Formula; Symmetry; System; Theory; Remark; Result
orthorhombic LaScO3; Pnma; +2% biaxial strain in the (001) plane, other dimensions held; GGA-PBEsol; -; "average nearest-neighbor distance 2.171 Å; minimum first-shell distance around Sc 2.110 Å; longest Sc bond length in the first coordination shell 2.144 Å"
TaHf2N3; P-6m2; cell parameters taken from TaNb2N3; GGA-PBEsol; -; "average nearest-neighbor distance 2.199 Å; ⟨d⟩ from the Hf site to its 6 NNs 2.234 Å"
LaNbO4; P-4m2; on the lattice of YNbO4; GGA-PBE; -; "average nearest-neighbor distance 2.148 Å; ⟨d⟩ from the La site to its 4 NNs 2.272 Å"
Fe2CoPt5Ni2; P4mm; +1% biaxial (100) strain at constant perpendicular cell length; GGA-PBE; -; "average nearest-neighbor distance 2.681 Å; minimum first-shell distance around Pt 2.653 Å; longest Pt bond length in the first coordination shell 2.740 Å"
GeBiGaSe4; -; 2D slab, cell parameters taken from GeBiSbSe4; GGA-PBE; -; "average nearest-neighbor distance 2.634 Å; vertical distance between the top and bottom atoms 10.32 Å; ⟨d⟩ from the Ga site to its 3 NNs 2.538 Å"
Hf3NiSi4; Pm; cell parameters taken from Ti3NiSi4; GGA-PBEsol; -; "average nearest-neighbor distance 2.435 Å; average distance from the Hf site to its first coordination shell 2.682 Å"
MgZn4O5; Imm2; +2.4% strain along [010], no Poisson relaxation; r²SCAN; -; "average nearest-neighbor distance 1.986 Å; minimum first-shell distance around O 1.969 Å; longest O bond length in the first coordination shell 1.999 Å"
BaSrHf2O6; Amm2; +2% biaxial strain in the (001) plane, other dimensions held; DFT-LDA; -; "average nearest-neighbor distance 2.232 Å; minimum first-shell distance around Sr 2.879 Å; longest Sr bond length in the first coordination shell 2.950 Å"
NbWTe3S; -; 2D slab; GGA-PBEsol; -; "average nearest-neighbor distance 2.581 Å; vertical distance between the top and bottom atoms 3.929 Å; length of lattice vector a 6.873 Å; b-axis length 11.88 Å; ⟨d⟩ from the Te site to its 3 NNs 2.763 Å"
Ca3Hf3Pb2C2; P-4m2; on the lattice of Ca3Hf3Sn2C2; r²SCAN; -; "average nearest-neighbor distance 2.497 Å; ⟨d⟩ from the Pb site to its 12 NNs 3.318 Å"
MgZnS2; Cm; +2.4% biaxial (001) strain at constant perpendicular cell length; r²SCAN; -; "average nearest-neighbor distance 2.398 Å; minimum first-shell distance around Zn 2.366 Å; longest Zn bond length in the first coordination shell 2.396 Å"
Ga3B3N5As; Cm; +2.4% uniaxial strain along [100], other dimensions held; GGA-PBEsol; -; "average nearest-neighbor distance 1.648 Å; minimum first-shell distance around N 1.380 Å; longest N bond length in the first coordination shell 1.857 Å"
TaSn3Se8; -; sheet, +2% biaxial strain in its plane; r²SCAN; -; "average nearest-neighbor distance 2.662 Å; vertical distance between the top and bottom atoms 3.082 Å; minimum first-shell distance around Sn 2.711 Å; longest Sn bond length in the first coordination shell 2.776 Å"
ScAlO3; C2/m; -2.25% biaxial strain in the (001) plane, other dimensions held; GGA-PBE; -; "average nearest-neighbor distance 1.901 Å; minimum first-shell distance around Al 1.782 Å; longest Al bond length in the first coordination shell 2.098 Å"
AuZn3; P-6m2; cell parameters taken from AuCu3; GGA-PBEsol; -; "average nearest-neighbor distance 2.589 Å; ⟨d⟩ from the Zn site to its 12 NNs 2.652 Å"
L12 LiAl3; -; +1.5% strain along [111], no Poisson relaxation; GGA-PBEsol; -; "average nearest-neighbor distance 2.835 Å; minimum first-shell distance around Li 2.835 Å; longest Li bond length in the first coordination shell 2.863 Å"
NdSe; Fm-3m; on the lattice of NdTe; GGA-PBE; -; "average nearest-neighbor distance 3.222 Å; ⟨d⟩ from the Se site to its 6 NNs 3.222 Å"
KInF4; I-4m2; on the lattice of KGaF4; GGA-PBE; -; "average nearest-neighbor distance 2.115 Å; ⟨d⟩ from the In site to its 4 NNs 2.004 Å"
In6WO12; R-3; +1.5% biaxial strain in the (0001) plane, other dimensions held; GGA-PBEsol; -; "average nearest-neighbor distance 2.038 Å; minimum first-shell distance around W 1.939 Å; longest W bond length in the first coordination shell 1.939 Å"
CaCu5-type LaCo5; -; +2% biaxial (0001) strain at constant perpendicular cell length; GGA-PBEsol; -; "average nearest-neighbor distance 2.522 Å; minimum first-shell distance around La 2.911 Å; longest La bond length in the first coordination shell 3.195 Å"
PbSrTi2O6; Fm-3m; cell parameters taken from BaSrTi2O6; r²SCAN; -; "average nearest-neighbor distance 2.143 Å; ⟨d⟩ from the Pb site to its 12 NNs 2.798 Å"
MnPSe3; C2/m; cell parameters taken from MnPS3; rev-vdW-DF2; -; "average nearest-neighbor distance 2.292 Å; average distance from the Se site to its first coordination shell 2.224 Å"
GeHf2O6; C222; -; GGA-PBE; doubtful; average nearest-neighbor distance 1.852 Å
WSeO6; P21; cell parameters taken from WMoO6; GGA-PBEsol; -; "average nearest-neighbor distance 1.728 Å; ⟨d⟩ from the Se site to its 6 NNs 1.996 Å"
HfMoN2; P-6m2; sheared by +1.5% between the [11-20] and [1-100] axes; GGA-PBEsol; -; "average nearest-neighbor distance 2.079 Å; minimum first-shell distance around Hf 2.081 Å; longest Hf bond length in the first coordination shell 2.191 Å"
GaAlNAs; Pmm2; -3% uniaxial strain along [001], other dimensions held; GGA-PBEsol; -; "average nearest-neighbor distance 2.072 Å; minimum first-shell distance around As 2.341 Å; longest As bond length in the first coordination shell 2.362 Å"
CoAl3; Pm-3m; +3% uniaxial strain along [111], other dimensions held; GGA-PBEsol; -; "average nearest-neighbor distance 2.659 Å; minimum first-shell distance around Co 2.659 Å; longest Co bond length in the first coordination shell 2.713 Å"
ZnMnSeS; P3m1; +1.6% biaxial (0001) strain at constant perpendicular cell length; GGA-PBE; -; "average nearest-neighbor distance 2.459 Å; minimum first-shell distance around Zn 2.378 Å; longest Zn bond length in the first coordination shell 2.504 Å"
YScIn2N4; I4/mmm; sheared by +3% between the [001] and [100] axes; GGA-PBE; -; "average nearest-neighbor distance 2.325 Å; minimum first-shell distance around Sc 2.268 Å; longest Sc bond length in the first coordination shell 2.364 Å"
VNiF; R3m; -2.25% biaxial (0001) strain at constant perpendicular cell length; GGA-PBE; -; "average nearest-neighbor distance 2.179 Å; minimum first-shell distance around Ni 2.390 Å; longest Ni bond length in the first coordination shell 2.561 Å"
LaYO3; P3m1; +4.5% biaxial (10-10) strain at constant perpendicular cell length; r²SCAN; -; "average nearest-neighbor distance 2.362 Å; minimum first-shell distance around Y 2.251 Å; longest Y bond length in the first coordination shell 2.279 Å"
BiAlO3; R3m; +1.5% strain along [11-20], no Poisson relaxation; GGA-PBE; -; "average nearest-neighbor distance 1.963 Å; minimum first-shell distance around Bi 2.278 Å; longest Bi bond length in the first coordination shell 2.284 Å"